Simulation summary

formula, symmetry, case, theory, remark, change in rigid work of separation per Cr atom relative to the pure crystal [eV], critical cleavage stress σ_c for rigid separation [GPa], relative change in cohesive strength (peak traction) vs. the pure crystal [%]
Mo (molybdenum), Im-3m, "(100) cleavage through a layer of substitutional Cr on Mo sites, 2.52 Cr atoms/nm² (1 per 4 primitive surface cells), charge-neutral supercell, cleaved between atomic layers 1.58 Å apart", DFT-r2SCAN, not checked against measurements; r2SCAN probably overstates the clean faces' magnetism, -1.33, 40.3, -6.1
Rh (rhodium metal), Fm-3m, "(111) cleavage through a layer of substitutional Cr on Rh sites, 4.0 Cr atoms/nm² (1 per 4 primitive surface cells), charge-neutral supercell, cleaved between atomic layers 2.19 Å apart", DFT-r2SCAN, not checked against measurements; r2SCAN probably overstates the clean faces' magnetism, 0.08, 34.1, -1.2